Simulation summary

solid AlF3 in R-3c, etch reaction AlF3(s) + 2 iPrOH(g) → AlF(OiPr)2(g) + 2 HF(g) / HSE06-D3(BJ)//r2SCAN+rVV10 (remark: only r2SCAN+rVV10 has a lab check's verdict) / overall reaction energy, normalized per atom removed: 4.03 eV
δ-phase ZnCl2(100), reaction Zn* + 2 Cl* + Htfac(g) → Zn vacancy + ZnCl(tfac)(g) + HCl(g) (tfac = trifluoroacetylacetonate) at a top Zn atom (originally bonded to 4 Cl), 1.82 nm² surface cell / RPBE//r2SCAN+rVV10 (remark: r2SCAN+rVV10 missed its lab check on which materials etch) / overall reaction energy, normalized per atom removed: 1.54 eV
bare MgO(100), reaction Mg* + 2 HCl(g) + N2H4(g) → Mg vacancy holding 2 H + MgCl2(N2H4)(g) at a top Mg atom (originally bonded to 5 O), 1.41 nm² cell / rev-vdW-DF2//r2SCAN+rVV10 (remark: not checked against measurements) / overall reaction energy, normalized per atom removed: -0.23 eV
β-ZrF4(100) with one added ZrF4 unit, reaction Zr* + 4 F* + DME(g) → ZrF4(DME)(g) (DME = 1,2-dimethoxyethane) at the added Zr atom (originally bonded to 6 F), 1.54 nm² cell / RPBE//r2SCAN+rVV10 (remark: not checked against measurements) / overall reaction energy, normalized per atom removed: -0.65 eV
solid GaF3 in R-3c, etch reaction GaF3(s) + CO(g) → GaF3(CO)(g) / HSE06-D3(BJ)//r2SCAN+rVV10 (remark: only r2SCAN+rVV10 has a lab check's verdict) / overall reaction energy, normalized per atom removed: 1.98 eV
solid Sc2O3 in Ia-3, etch reaction 1/2 Sc2O3(s) + 3 Hhfac(g) → Sc(hfac)3(g) + 1.5 H2O(g) / ωB97M-V//r2SCAN+rVV10 (remark: only r2SCAN+rVV10 has a lab check's verdict; the last uptake includes an O atom's return to its site) / overall reaction energy, normalized per atom removed: -0.57 eV
(110) CuCl, reaction Cu* + Cl* + PMe3(g) → Cu vacancy + CuCl(PMe3)(g) at a top Cu atom (originally bonded to 3 Cl), 1.60 nm² surface cell / rev-vdW-DF2//r2SCAN+rVV10 (remark: not checked against measurements; the whole slab distorted, so it may not be the real surface) / overall reaction energy, normalized per atom removed: 0.17 eV
fluorinated α-Al2O3(0001), with 10.2 F per nm², reaction Al* + 3 F* + 3 Hdmae(g) → Al vacancy + Al(dmae)3(g) + 3 HF(g) (dmae = 2-dimethylaminoethoxide) at a top Al atom (originally bonded to 3 F and 3 O), in a rebuilt form of the surface, 1.37 nm² cell / HSE06-D3(BJ)//r2SCAN+rVV10 (remark: r2SCAN+rVV10 missed its lab check on which materials etch; the surface has many rebuilt forms, and lower ones may exist) / overall reaction energy, normalized per atom removed: 4.36 eV
six-coordinated surface site of ScF3(100), reaction Sc* + 3 F* + PMe3(g) → Sc vacancy + ScF3(PMe3)(g) at a top Sc atom (originally bonded to 6 F), 1.62 nm² surface cell / r2SCAN+rVV10 (remark: not checked against measurements; includes a rearrangement of the surface; the vacancy's form may be peculiar to r2SCAN+rVV10) / overall reaction energy, normalized per atom removed: 3.20 eV
β-ZrF4(-111), reaction Zr* + 4 F* + 4 SiH4(g) → Zr vacancy + ZrH4(g) + 4 SiH3F(g) at a top Zr atom (originally bonded to 6 F), 1.80 nm² cell / rev-vdW-DF2//r2SCAN+rVV10 (remark: r2SCAN+rVV10 missed its lab check on which materials etch) / overall reaction energy, normalized per atom removed: 7.18 eV
(101) facet of anatase TiO2, fluorinated with 10.3 F per nm², reaction Ti* + 4 F* + Ga(NMe2)3(g) → Ti vacancy + TiF3(NMe2)(g) + GaF(NMe2)2(g) at a top Ti atom (originally bonded to 4 O and 2 F), 1.16 nm² surface cell / HSE06-D3(BJ)//r2SCAN+rVV10 (remark: r2SCAN+rVV10 missed its lab check on which materials etch) / overall reaction energy, normalized per atom removed: 3.69 eV
(10-14) MnCl2, reaction Mn* + 2 Cl* + SMe2(g) → Mn vacancy + MnCl2(SMe2)(g) at a top Mn atom (originally bonded to 5 Cl), 1.58 nm² surface cell / rev-vdW-DF2//r2SCAN+rVV10 (remark: not checked against measurements) / overall reaction energy, normalized per atom removed: 1.43 eV
fluorinated rutile SnO2(110), with 9.3 F per nm², reaction Sn* + 4 F* + 2 SiI4(g) → Sn vacancy + SnF2I2(g) + 2 SiFI3(g) at a top Sn atom (originally bonded to 5 O and 1 F), 1.29 nm² cell / HSE06-D3(BJ)//r2SCAN+rVV10 (remark: r2SCAN+rVV10 missed its lab check on which materials etch; sensitive to the slab's thickness) / overall reaction energy, normalized per atom removed: 3.36 eV
(110) CoF2, reaction Co* + 2 F* + 2 CH4(g) → Co vacancy + Co(CH3)2(g) + 2 HF(g) at a top Co atom (originally bonded to 5 F), 1.25 nm² surface cell / rev-vdW-DF2//r2SCAN+rVV10 (remark: r2SCAN+rVV10 missed its lab check on which materials etch; its electronic state is in doubt) / overall reaction energy, normalized per atom removed: 6.14 eV
YF3(010) carrying one additional YF3 formula unit, reaction Y* + 3 F* + HCl(g) → YF2Cl(g) + HF(g) at the added Y atom (originally bonded to 6 F), 1.66 nm² surface cell / RPBE//r2SCAN+rVV10 (remark: r2SCAN+rVV10 missed its lab check on which materials etch) / overall reaction energy, normalized per atom removed: 1.96 eV
CoCl2(10-14) carrying one additional CoCl2 formula unit, reaction Co* + 2 Cl* + Hhfac(g) → CoCl(hfac)(g) + HCl(g) at the added Co atom (originally bonded to 4 Cl), 1.49 nm² surface cell / rev-vdW-DF2//r2SCAN+rVV10 (remark: r2SCAN+rVV10 missed its lab check on which materials etch) / overall reaction energy, normalized per atom removed: 0.97 eV
clean monoclinic ZrO2(-111) surface, reaction Zr* + 4 iPrOH(g) → Zr vacancy holding 4 H + Zr(OiPr)4(g) at a top Zr atom (originally bonded to 6 O), 1.33 nm² surface cell / RPBE//r2SCAN+rVV10 (remark: r2SCAN+rVV10 missed its lab check on which materials etch; the last uptake includes an O atom's return to its site) / overall reaction energy, normalized per atom removed: -0.56 eV
solid InF3 in R-3c, etch reaction InF3(s) + 3 Htfac(g) → In(tfac)3(g) + 3 HF(g) (tfac = trifluoroacetylacetonate) / HSE06-D3(BJ)//r2SCAN+rVV10 (remark: only r2SCAN+rVV10 has a lab check's verdict) / overall reaction energy, normalized per atom removed: 1.61 eV
solid NiO in Fm-3m, etch reaction NiO(s) + 2 HCl(g) + 2 PMe3(g) → NiCl2(PMe3)2(g) + H2O(g) / HSE06-D3(BJ)//r2SCAN+rVV10 (remark: only r2SCAN+rVV10 has a lab check's verdict; another spin state is close in energy) / overall reaction energy, normalized per atom removed: -2.09 eV
bulk CaF2 in Fm-3m, etch reaction CaF2(s) + HCOOH(g) → CaF(HCOO)(g) + HF(g) / ωB97M-V//r2SCAN+rVV10 (remark: only r2SCAN+rVV10 has a lab check's verdict) / overall reaction energy, normalized per atom removed: 4.13 eV
solid CuBr in F-43m, etch reaction CuBr(s) + 2 NH3(g) → CuBr(NH3)2(g) / RPBE//r2SCAN+rVV10 (remark: only r2SCAN+rVV10 has a lab check's verdict) / overall reaction energy, normalized per atom removed: -0.26 eV
solid MgF2 in P42/mnm, etch reaction MgF2(s) + Htfac(g) → MgF(tfac)(g) + HF(g) (tfac = trifluoroacetylacetonate) / RPBE//r2SCAN+rVV10 (remark: only r2SCAN+rVV10 has a lab check's verdict) / overall reaction energy, normalized per atom removed: 2.37 eV
NiF2(110), reaction Ni* + 2 F* + C2H6(g) → Ni vacancy + NiF(C2H5)(g) + HF(g) at a top Ni atom (originally bonded to 5 F), 1.20 nm² cell / RPBE//r2SCAN+rVV10 (remark: r2SCAN+rVV10 missed its lab check on which materials etch; another spin state is close in energy) / overall reaction energy, normalized per atom removed: 3.58 eV
solid CuCl2 in C2/m, etch reaction CuCl2(s) + HNMe2(g) → CuCl(NMe2)(g) + HCl(g) / RPBE//r2SCAN+rVV10 (remark: only r2SCAN+rVV10 has a lab check's verdict) / overall reaction energy, normalized per atom removed: 0.60 eV